- zircon-type HfSiO4, vacancy-lanthanum pair (V_{O}–La_{Hf}), charge +2, spin 1/2, about C1 symmetry, nucleus: O with 1 Si at 1.60 Å, 1 Hf at 2.13 Å and 1 La at 2.43 Å, 2.41 Å from the atom with the most spin: DFT-HSE06 (remark: the defect's images may have set the spin's place) net p spin on the atom (in its PAW sphere) 0.082 electrons
- theta-Al2O3 in C2/m, vacancy of Al next to interstitial H, charge +1, spin 3/2, on the Al site with 4 O at a mean 1.77 Å, about Cs symmetry, nucleus: O with 3 Al at 1.80 to 1.94 Å, 4.76 Å from the atom with the most spin, mean of 2 alike: DFT-HSE06 net p spin on the atom (in its PAW sphere) 0.403 electrons
- wurtzite AlN in P63mc, Ti on Al's site next to Zr on Al's site, charge 0, spin 1, about Cs symmetry, nucleus: N with 2 Al at 1.83 Å, 1 Zr at 2.03 Å and 1 Ti at 2.10 Å, 2.1 Å from the atom with the most spin: DFT-HSE06 (remark: the ground state is unsure) net p spin on the atom (in its PAW sphere) 0.002 electrons
- cubic Y2O3 in Ia-3, Hf on Y's site next to interstitial O, charge 0, spin 1/2, on the Y site with 6 O at a mean 2.28 Å, about C1 symmetry, nucleus: O with 1 Hf at 2.14 Å and 3 Y at 2.22 to 2.34 Å, 2.51 Å from the atom with the most spin: DFT-HSE06 (remark: this charge is never the stable one) net p spin on the atom (in its PAW sphere) 0.015 electrons
- beta-Ga2O3 in C2/m, tellurium substituting for oxygen (Te_{O}), charge +1, spin 1/2, on the O site with 3 Ga at a mean 1.91 Å, about Cs symmetry, nucleus: O with 4 Ga at 1.87 to 2.14 Å, 3.09 Å from the atom with the most spin: DFT-HSE06 (remark: this charge is never the stable one) net p spin on the atom (in its PAW sphere) 0.017 electrons
- ZB InP, vacancy-nitrogen pair (V_{P}–N_{P}), charge 0, spin 1/2, about C1 symmetry, nucleus: N with 4 In at 2.22 to 2.25 Å, part of the defect, 2.25 Å from the atom with the most spin: DFT-HSE06 (remark: this charge is never the stable one) net p spin on the atom (in its PAW sphere) 0.052 electrons
- monoclinic Ga1 In1 O4 Zn1 in P2/m, gold substituting for gallium (Au_{Ga}), Ga and Zn ordered in rows, charge -1, spin 1/2, about Cs symmetry, nucleus: O with 1 Ga at 1.91 Å, 2 Zn at 2.03 Å and 1 Au at 2.14 Å, 2.14 Å from the atom with the most spin: DFT-HSE06 net p spin on the atom (in its PAW sphere) 0.095 electrons
- hexagonal BN, carbon-beryllium pair (C_{N}–Be_{B}), at the measured lattice, charge 0, spin 1, about C2v symmetry, nucleus: N with 2 B at 1.41 to 1.42 Å and 1 Be at 1.51 Å, 2.75 Å from the atom with the most spin, mean of 2 alike: DFT-HSE06 (remark: the ground state is unsure) net p spin on the atom (in its PAW sphere) 0.033 electrons
- α-quartz SiO2 in P3_221, phosphorus-gallium pair (P_{Si}–Ga_{Si}), charge +1, spin 1/2, about C1 symmetry, nucleus: O with 1 Si at 1.60 Å and 1 Ga at 1.75 Å, 2.92 Å from the atom with the most spin: DFT-HSE06 (remark: HSE06, which gave the structure, may spread the hole too far) net p spin on the atom (in its PAW sphere) 0.056 electrons
- monoclinic HfO2, indium-indium pair (In_{Hf}–In_{Hf}), charge -1, spin 1/2, about C1 symmetry, nucleus: O with 3 Hf at 2.04 to 2.15 Å, 2.74 Å from the atom with the most spin: DFT-HSE06 (remark: this charge is never the stable one) net p spin on the atom (in its PAW sphere) 0.045 electrons
- zinc blende Si0.5Ge0.5 in F-43m, oxygen-phosphorus pair (O_{i}–P_{Ge}), an ordered alloy, charge 0, spin 1/2, about Cs symmetry, nucleus: O with 1 P at 1.59 Å and 1 Si at 1.64 Å, part of the defect, 1.59 Å from the atom with the most spin: DFT-HSE06 (remark: this charge is never the stable one; probably depends on the cell's size; sensitive to the k-mesh) net p spin on the atom (in its PAW sphere) -0.001 electrons
- bixbyite In2O3 in Ia-3, fluorine-carbon pair (F_{O}–C_{O}), charge 0, spin 1/2, about C1 symmetry, nucleus: O with 4 In at 2.14 to 2.33 Å, 2.79 Å from the atom with the most spin: DFT-HSE06 (remark: this charge is never the stable one) net p spin on the atom (in its PAW sphere) 0.080 electrons
- monoclinic ZrO2 in P21/c, Fe on Zr's site, charge -2, spin 2, about C1 symmetry, nucleus: O with 3 Zr at 2.10 to 2.18 Å, 2.47 Å from the atom with the most spin: DFT-HSE06 net p spin on the atom (in its PAW sphere) 0.015 electrons
- anatase TiO2, yttrium-nitrogen pair (Y_{Ti}–N_{O}), charge +1, spin 1/2, about Cs symmetry, nucleus: Ti with 5 O at 1.79 to 2.03 Å and 1 N at 2.13 Å, 2.13 Å from the atom with the most spin: DFT-HSE06 net p spin on the atom (in its PAW sphere) -0.002 electrons, net d spin on the atom (in its PAW sphere) -0.008 electrons
- wurtzite GaN in P63mc, Cd on Ga's site next to P on N's site, charge 0, spin 1/2, about Cs symmetry, nucleus: N with 4 Ga at 1.94 to 1.96 Å, 3.17 Å from the atom with the most spin, mean of 2 alike: DFT-HSE06 net p spin on the atom (in its PAW sphere) 0.034 electrons
- ordered Hf0.5Zr0.5O2 in Pc, yttrium-carbon pair (Y_{Zr}–C_{O}), polar orthorhombic phase, Hf and Zr in alternate (001) planes, charge +2, spin 1/2, on the O site with 2 Hf and 2 Zr at a mean 2.19 Å, about C1 symmetry, nucleus: O with 1 C at 1.38 Å, 2 Zr at 2.16 to 2.50 Å and 1 Hf at 2.30 Å, 1.38 Å from the atom with the most spin: DFT-HSE06 net p spin on the atom (in its PAW sphere) 0.062 electrons
- rutile GeO2, molybdenum substituting for germanium (Mo_{Ge}), charge +1, spin 1/2, about D2h symmetry, nucleus: O with 3 Ge at 1.88 to 1.92 Å, 3.45 Å from the atom with the most spin, mean of 4 alike: DFT-HSE06 net p spin on the atom (in its PAW sphere) 0.004 electrons
- tetragonal SrTiO3 in I4/mcm, chromium substituting for titanium (Cr_{Ti}), charge 0, spin 1, about C1 symmetry, nucleus: O with 1 Ti at 1.89 Å, 1 Cr at 1.97 Å and 2 Sr at 2.69 to 2.70 Å, 1.97 Å from the atom with the most spin: DFT-HSE06 (remark: some of the distortion may be the host's own) net p spin on the atom (in its PAW sphere) 0.009 electrons